[r2SCAN+rVV10] amorphous Si3N4 with 4.3 NH2 and 4.3 NH per nm², reaction N-H* + Ru(EtCp)(NC4H4) → N-Ru(EtCp)* + pyrrole (Ru(EtCp)(NC4H4) = (ethylcyclopentadienyl)(pyrrolyl)ruthenium), 1.16 nm² cell (remark: its edge-sharing tetrahedra may be unusually reactive; one patch of a glass that a learned potential made; the slab has a lower form): interatomic distance across the newly formed Ru–N bond in the relaxed product = 1.94 Å